crystal & symmetry & case & functional & remark & result \\
\hline
Mo & Im-3m & interstitial-substitutional C-F pair, with F replacing Mo and displaced from the ideal lattice site,, 108 atoms in the defect-free supercell & r2SCAN meta-GGA & not checked against measurements; may include binding to the vacancy beside F; the interaction reaches far, so further shells and periodic images may matter & maximum binding energy among the configurations examined (attraction positive) 1.535 eV \\
Ru & P63/mmc & Mn-N pair (Mn on Ru's site and interstitial N), 96-site supercell, 4.26 Å apart, sharing 1 host neighbour, N beside 6 Ru & r2SCAN meta-GGA & not checked against measurements; the functionals find different magnetic states & binding energy (positive for attraction) -0.009 eV \\